Simulation summary

formula	space group	theory	result
Cs2NaYAt6	Fm-3m, #225	HSE06	calculated minimum direct band gap 3.62 eV; calculated SOC-corrected band gap 2.94 eV; calculated smallest direct gap including spin–orbit coupling (SOC) 2.94 eV
Cu2MgO4	R3m, #160	HSE06	calculated minimum direct band gap 1.05 eV
PbCuScSeS2	Cmcm, #63	HSE06	calculated minimum direct band gap 2.02 eV; calculated SOC-corrected band gap 1.25 eV; calculated smallest direct gap including spin–orbit coupling (SOC) 1.89 eV
LaMgReO6	P312, #149	r2SCAN	calculated minimum direct band gap 2.55 eV; calculated SOC-corrected band gap 2.36 eV